With DFT-PBEsol, we obtain for monoclinic iridium platinum nickel silicide (IrPtNi2Si4) in No. 6 ((100)-plane biaxial strain: +2.4%) a volume per atom of 13.7 Å3/atom.

With DFT-PBEsol, we obtain for hexagonal intermetallic NbCu in No. 187 a volume per atom of 14.8 Å3/atom.